Calculated properties

Task: estimate the r2SCAN meta-GGA result for a-HfO2-SiO2-Al2O3-ZrO2 (28.6 mol% SiO2, 10.6 mol% ZrO2 and 5.8 mol% Al2O3, balance HfO2) (remark: a learned potential made the glass).
Answer: low-frequency dielectric constant 13.1